crystal  space group  system  functional  result
Sr2CaAg2Al7  C2/m  neutral Sr vacancy, 36-atom cell  vdW-DF-cx  density of states within about 0.4 eV of the Fermi level 0.428 states/eV per atom
AlSbSe4  C2/m  -  DFT-LDA  density of states within about 0.4 eV of the Fermi level 0.503 states/eV per atom
L12 FePd3  Pm-3m  Y substituting for Pd, 1 in 24  r2SCAN meta-GGA  density of states within about 0.4 eV of the Fermi level 0.699 states/eV per atom; spin polarisation near the Fermi level -47.81 %; largest spin moment on one atom 3.604 μB
Mo6PtNi  P4/mmm  V substituting for Mo (next to 8 Mo and 4 Ni), 1 in 24  r2SCAN meta-GGA  density of states within about 0.4 eV of the Fermi level 0.893 states/eV per atom
ScZr3Zn8  P3m1  -  r2SCAN+SOC  density of states within about 0.4 eV of the Fermi level 0.870 states/eV per atom
ZrCuSn  P-6m2  lead on the tin site, substitution level 1/12  HSE06 hybrid DFT  density of states within about 0.4 eV of the Fermi level 0.315 states/eV per atom
YTaGe  P4/nmm  Sb substituting for Ge, 1 in 8  r2SCAN meta-GGA  density of states within about 0.4 eV of the Fermi level 0.700 states/eV per atom
Sc4PTeS2  Imma  -  GGA-PBEsol  density of states within about 0.4 eV of the Fermi level 0.485 states/eV per atom
InAlPSb  P21/m  neutral In-on-Al antisite, 32-atom cell  r2SCAN meta-GGA  density of states within about 0.4 eV of the Fermi level 0.293 states/eV per atom
Y3MnAl3Ge2  P-62m  -  GGA-PBEsol  density of states within about 0.4 eV of the Fermi level 0.512 states/eV per atom; spin polarisation near the Fermi level -48.60 %; largest spin moment on one atom 1.921 μB; magnetocrystalline anisotropy (positive for an easy axis) -0.030 meV/atom; magnetocrystalline anisotropy per volume (positive for an easy axis) -0.254 MJ/m³; orbital moment of the most magnetic element 0.044 μB
ε-FeSi-type NiSi  -  cadmium on the silicon site, substitution level 1/16  r2SCAN meta-GGA  density of states within about 0.4 eV of the Fermi level 0.301 states/eV per atom
BaAuIn3  I4mm  neutral barium antisite on the indium site (4-fold site), 25-atom supercell  r2SCAN meta-GGA  density of states within about 0.4 eV of the Fermi level 0.388 states/eV per atom